- MoReS₂Te₂ (space group Imm2): GGA-PBE density of states within about 0.4 eV of the Fermi level 0.388 states/eV per atom
- HfCoB (hafnium cobalt boride) (space group P6̄2m): LDA volume 11 Å³ per atom
- Hf₄TaS₆Te₄ (space group P3̄m1): LDA density of states within about 0.4 eV of the Fermi level 0.366 states/eV per atom
- Ga₃PAsSb(1 0 0) (space group Imm2), 10.1 Å thick film: PET-OMat-S+D3(BJ) (machine-learned potential) surface energy 0.8 J/m²
- chalcopyrite ZnGeAs₂, neutral As-on-Ge antisite defect (AsGe), 32 atoms per supercell, pure elements as reference: GGA-PBEsol formation energy 1.0 eV
- CoAg (space group P-6m2): GGA-PBE formation energy 0.4 eV per atom
- TiSn₃S₄Te₄ (space group C2/m): TPSS (remark: doubtful: it includes the strain energy of another functional's geometry) formation energy -0.4 eV per atom
- SiGe(0 1 0) (space group C2/c), 11.8 Å film with H-terminated surfaces: r²SCAN electron affinity 3.4 eV